Simulation summary

mBEEF run on HfCoGe2 [P4/nmm] finished: enthalpy of formation = -0.52 eV per atom
r2SCAN meta-GGA run on Tl3SbS3 [Cm] finished: softest optical mode frequency at q = 0 (negative if unstable) = -32.11 cm^-1
GGA-PBEsol run on IrAl6Si2 [P-62m] finished: softest optical mode frequency at q = 0 (negative if unstable) = 116.4 cm^-1, ab-plane electron-phonon resistivity at 300 K = 18.26 μΩ cm, phonon-limited resistivity along the c axis at 300 K = 8.228 μΩ cm, EPC constant λ = 0.313, electronic mean free path ℓ at 300 K = 14.18 nm
r2SCAN meta-GGA run on Ge9Si [R3m] (remark: without LO-TO splitting) finished: ω_max(Γ) = 398 cm^-1
GGA-PBEsol run on tetragonal perovskite SnTiO3 finished: ε∞ (isotropic average) = 7.000, n_avg (long-wavelength limit, mean over directions) = 2.646
GGA-PBEsol run on TaMoSi [Fmmm] finished: softest optical mode frequency at q = 0 (negative if unstable) = 117.6 cm^-1, EPC constant λ = 0.806, electronic mean free path ℓ at 300 K = 2.366 nm
r2SCAN meta-GGA run on ZrV4W [F-43m] finished: cell volume per atom = 15.2 Å^3/atom
GGA-PBEsol run on GaAl2B2P5 [R3m] finished: calculated Eg = 0.56 eV